Computed values

AgAuSn2 in P4/mmm was studied in HSEsol, where its density of states within about 0.2 eV of the Fermi level equals 0.331 states/eV per atom. Within PBEsol+SOC, CuPd2Pt in P4/mmm is found to have a density of states within about 0.2 eV of the Fermi level of 1.346 states/eV per atom and a mean Fermi velocity of 2.659 10⁵ m/s. Within r2SCAN, Y4AsP2Te in Cmmm is found to have a density of states within about 0.2 eV of the Fermi level of 0.215 states/eV per atom. Au2MgTi in P63/mmc (in the unit cell of MgScAu2) was studied in vdW-DF, where its density of states within about 0.2 eV of the Fermi level equals 0.757 states/eV per atom. Within SOGGA, rock salt SSc in Fm-3m is found to have a density of states within about 0.2 eV of the Fermi level of 0.492 states/eV per atom and a mean Fermi velocity of 7.734 10⁵ m/s. Within HSE06, NiCu2 in I4/mmm is found to have a density of states within about 0.2 eV of the Fermi level of 0.392 states/eV per atom and a mean Fermi velocity of 7.512 10⁵ m/s. Ge2MoNb3Si2 in Pmm2 was studied in r2SCAN (remark: doubtful: it relaxed to a cell whose proportions differ from the given one's by over 8%), where its density of states within about 0.2 eV of the Fermi level equals 0.448 states/eV per atom. Within PBEsol, Al2BiSbTe4 in P2/m (at 2 GPa) is found to have a density of states within about 0.2 eV of the Fermi level of 0.438 states/eV per atom. Ge3Si2C in I-4m2 (+1% biaxial strain in the (001) plane) was studied in PBEsol, where its density of states within about 0.2 eV of the Fermi level equals 0.053 states/eV per atom, its energy relative to the unstrained cell equals 1.906 meV/atom and its mean in-plane stress, positive in tension equals 1.727 GPa. Within PBEsol+SOC, Co5Pd in P-3m1 is found to have a density of states within about 0.2 eV of the Fermi level of 1.146 states/eV per atom, a largest spin moment on one atom of 1.753 μB and a largest orbital moment on one atom, in size of 0.090 μB. Within TASK, CuIr3 in Cmmm (-2.4% uniaxial strain along [100]) is found to have a density of states within about 0.2 eV of the Fermi level of 1.273 states/eV per atom and a mean Fermi velocity of 3.899 10⁵ m/s. Ni5Ti in Cmmm (-3% [001] uniaxial strain) was studied in LDA, where its density of states within about 0.2 eV of the Fermi level equals 0.979 states/eV per atom, its energy relative to the unstrained cell equals 5.047 meV/atom and its uniaxial stress, positive in tension equals -4.917 GPa. Within HSE06, In3Mg in Pm-3m is found to have a density of states within about 0.2 eV of the Fermi level of 0.333 states/eV per atom. RuAl5 in Pmmm was studied in LDA, where its density of states within about 0.2 eV of the Fermi level equals 0.403 states/eV per atom. AgNb4Pd in Cmmm (in the unit cell of Zr4PdAg) was studied in HSE06, where its density of states within about 0.2 eV of the Fermi level equals 1.257 states/eV per atom. AgNiY in Cmcm was studied in r2SCAN+rVV10, where its density of states within about 0.2 eV of the Fermi level equals 0.562 states/eV per atom.